Computed values

Crystal & Space group & Case & Method & Remark & Result & experiment \\
\hline
silver copper oxide AgCu2O4 & P-1, no. 2 & P-1 configuration, 67% heteroatomic pairs & MACE-MPA-0 (machine-learned potential) & - & cell volume per atom 13.6 Å^3/atom & - \\
cesium rubidium gadolinium selenide CsRb3Gd4Se8 & R-3m, no. 166 & - & MACE-MPA-0 (machine-learned potential) & - & cell volume per atom 32.7 Å^3/atom & - \\
Sr5N2Se2 & C2/m, no. 12 & (001) biaxial strain, ε = -3% & HSE & - & theoretical minimum vertical band gap 1.744 eV; harmonic mean of the directional hole effective masses 1.798 m0; strain energy per atom 15.84 meV atom⁻¹; avg. in-plane stress (+ = tension) -3.209 GPa & - \\
Co4PtAl3 & P4mm & - & HSE & - & theoretical energy band gap 0.00 eV & - \\
cesium lithium uranium oxide Cs2Li4UO6 & P-3m1, no. 164 & - & r²SCAN & - & harmonic mean of the directional hole effective masses 1.512 m0 & - \\
4H-ZnS & P63mc, no. 186 & -3% strain applied along the [1-100] axis & HSE & - & theoretical energy band gap 3.27 eV & unstrained ZnS (4H, P63mc): band gap 3.85 eV \\
Ni-Pt-Pd-Cu compound NiPtPdCu & F-43m, no. 216 & - & TASK & - & total magnetic moment per atom 0.37 μB per atom & - \\
GaAl5P6 & P31m & +1% uniaxial strain along [11-20], other dimensions held & AM05 & - & theoretical minimum vertical band gap 2.060 eV & - \\
NaGaCl3Br & Cm & - & HSE & - & theoretical minimum vertical band gap 5.370 eV & - \\
MoHf2Se4Te2 & P-6m2, no. 187 & - & HSE & - & theoretical energy band gap 0.00 eV & - \\
HgCdSeTe & Pmm2, no. 25 & - & LAK & - & cell volume per atom 34.3 Å^3/atom & - \\
C6HI2N3O6 & C2, no. 5 & - & r²SCAN+D3(BJ) & doubtful & conduction-band effective mass 3.68 m0 & - \\